Calculated properties

r²SCAN with HSE06's shift gives melt-quenched amorphous La0.53Zr0.47O1.16N0.39 (remark: a learned potential made the glass) a theoretical Tauc gap of 3.431 eV and a refractive index at 633 nm of 2.304. HSE06 hybrid DFT predicts that hafnium on the silicon site in melt-quenched amorphous O66.67Si33.33 (site-averaged) (remark: this method failed its lab check; a learned potential made the glass; HSE06 spreads holes too much in silica) has a transition level above valence band (+1/0) of 0.03 eV, a transition level below conduction band (+1/0) of 7.46 eV, a transition level above valence band (0/-1) of 7.41 eV and a transition level below conduction band (0/-1) of 0.08 eV.